Task: estimate the HSE06 at r2SCAN's lattice result for the Be-Ti pair (Be_Al–Ti_Al) in wurtzite aluminum nitride [P6₃mc] (q = +1, point group Cs).
Answer: mean distance from Be to 2 N neighbours (for the defect's Be) 1.699 Å